{"formula": "low-density non-crystalline InGaZnO₄ (mass density 4.75 g/cm³)", "case": "H atom (neighbours In at 1.79 Å (which has 4 O), In at 2.13 Å (5 O); nearest O at 2.63 and 2.78 Å) at an O vacancy holding two H (charge 0; as two H on metals; the missing O was bonded to 2 In, 1 Ga and 1 Zn; nearest metals In at 2.0 Å, Ga at 2.3 Å, In at 2.5 Å, Zn at 2.5 Å and Zn at 3.4 Å)", "xc": "r2SCAN meta-GGA", "remark": "such values missed their lab check, which had only other elements; a learned potential made the glass", "quadrupole coupling C_Q of ²H [MHz]": 0.057, "field-gradient asymmetry η": 0.24}